DFT results

Zn2TaN3 (#166) by HSE06 -> energy of formation -0.48 eV per atom
BaZn2BiSb (#62) by r2SCAN+D3 -> energy of formation -0.57 eV per atom
RbFe2O2(PO4) (#122) by r²SCAN -> energy of formation -2.00 eV per atom
LuW4N (#139) by r²SCAN -> energy of formation -0.56 eV per atom
Ba2TiTaO6 (#225) by r²SCAN -> energy of formation -3.33 eV per atom
Ni2VAl (Fm-3m) by r²SCAN -> energy of formation -0.40 eV per atom
TbCd3 (#63) by PBE -> energy of formation -0.30 eV per atom
CePt4B (#191) by PBE -> energy of formation -0.76 eV per atom
TiNF (I41md) by r²SCAN -> energy of formation -2.35 eV per atom
K3Au2 (P-3m1) by PBE -> energy of formation -0.24 eV per atom
CdB2O4 (#82) by r²SCAN -> energy of formation -2.21 eV per atom
KNbF6 (F-43m) by PBE0 -> energy of formation -3.25 eV per atom